Calculated properties

Calculations on the Si-on-Ru substitutional defect at a CsCl-type RuAl Σ5 (210)[001] symmetric tilt CSL boundary (areal solute density 0.84 atoms/nm²) with PBEsol (remark: not checked against measurements) yield a segregation energy relative to the equivalent site in bulk RuAl (negative if bound), most stable site of -2.34 eV.